DFT results

Calculations on a (130) slab of Hf$_3$Ni$_2$Si$_3$ in Cmcm, no. 63 (no spin) with r²SCAN yield a work function of 4.3 eV.
With r²SCAN, we obtain for a (10$\bar{1}$0) slab of FeCoSi in P$\bar{3}$m1, no. 164 a work function of 5.0 eV.
With r²SCAN, we obtain for a (151) slab of Zr$_3$Ga$_3$Al in Cmcm, no. 63 a work function of 4.1 eV.
Calculations on the (131) surface of CaLaGe3 in Cmcm with r²SCAN yield a work function of 3.6 eV.
Calculations on a (310) slab of Pr$_2$ErSi$_2$ in P4/mbm, no. 127 with r²SCAN yield a work function of 3.3 eV.
With r²SCAN, we obtain for a (51$\bar{1}$) slab of Pd$_8$AgAu$_2$ in C2/m, no. 12 a work function of 5.2 eV.
With GGA-PBEsol, we obtain for a (010) slab of Sc$_5$Ge$_4$ in Pnma, no. 62 a work function of 4.8 eV.
With r²SCAN, we obtain for a (110) slab of Pt$_2$ZnAl in Fm$\bar{3}$m, no. 225 a work function of 5.0 eV.
With r²SCAN, we obtain for a (10$\bar{1}$0) slab of Li$_4$MgHg in P$\bar{3}$m1, no. 164 a work function of 3.0 eV.
Calculations on a (001) slab of NiSnP in Pbca, no. 61 (no spin) with r²SCAN yield a work function of 4.0 eV.
With r2SCAN+rVV10, we obtain for a (10$\bar{1}$) slab of TaNi$_2$Se$_3$ in P2$_1$/m, no. 11 a work function of 5.1 eV.
With r2SCAN+rVV10, we obtain for a (10$\bar{1}$7) slab of Y$_2$AsO in R$\bar{3}$m, no. 166 a work function of 2.9 eV.
Calculations on a (211) slab of L12 ScPt$_3$ with r²SCAN yield a work function of 4.6 eV.
With r²SCAN, we obtain for a (110) slab of Ba$_3$ZnAl$_4$ in Pmmn, no. 59 a work function of 2.2 eV.
Calculations on the (10-13) surface of Tl in P63/mmc with r2SCAN+rVV10 yield a work function of 3.7 eV. In the lab, Tl (P63/mmc) shows a work function of 3.84 eV (contact potential difference).
Calculations on a (112) slab of LaMn$_2$Ge$_2$ in I4/mmm, no. 139 with r²SCAN yield a work function of 4.0 eV.
Calculations on the (210) surface of Sc2Au2Sn in P4/mbm with r2SCAN+rVV10 yield a work function of 4.4 eV.
Calculations on a (211) slab of ScIrCu in Imma, no. 74 with r²SCAN yield a work function of 4.0 eV.
Calculations on a (101) slab of TaNiGe in Pnma, no. 62 (no spin) with r²SCAN yield a work function of 4.7 eV.
With r²SCAN, we obtain for a (201) slab of HfTi$_4$N$_4$ in C2/m, no. 12 a work function of 3.0 eV.
Calculations on the (105) surface of Mg4Ag5In in P4/mmm with r²SCAN yield a work function of 4.2 eV.
Calculations on a (101) slab of ScRuB$_2$ in Pnma, no. 62 with r²SCAN yield a work function of 2.9 eV.
Calculations on a (210) slab of Ti$_2$MoIn in Fm$\bar{3}$m, no. 225 with r²SCAN yield a work function of 4.0 eV.
Calculations on a (131) slab of BaIrAs$_2$ in Cmcm, no. 63 with r2SCAN+rVV10 yield a work function of 3.5 eV.